According to r²SCAN+D3(BJ)-ATM, a C1 O2 Ti6(0 0 1) slab in Pnnm (8.9 Å film) has a density of electronic states g(E) within roughly 0.2 eV on either side of the Fermi level of 0.793 states/eV per atom.